Within Meep, on r2SCAN+U with the gap of HSE06, Pt₇VO₁₆ (C2/m, monoclinic) (gap: HSE06, wavelength: 365, period: 100, width: 30, height: 150) is found to have a polarization extinction ratio (PER) of the wire grid at 365 nm of 14.6 dB and a wire-grid transmittance T at λ = 365 nm of 74 %.
The (013) surface of RhCuSi (Pnma) was studied in r2SCAN, where its work function Φ equals 5.0 eV.
Within r2SCAN, the Mn₂NiBe(2 0 1) surface (P4/nmm, tetragonal) is found to have a surface energy γ of 2.1 J/m².
Ge₄TeO₁₁ (P1̄, triclinic) was studied in HSE06, where its calculated minimum vertical gap between the valence and conduction bands equals 2.98 eV and its calculated band gap in the presence of spin-orbit coupling equals 2.94 eV.